DFT results

K6PdGe2 (space group R-3m), (0001) surface
functional: r²SCAN
surface energy: 0.19 J/m2

ζ-Ta4C3(10-17) surface
functional: r²SCAN
surface energy: 2.16 J/m2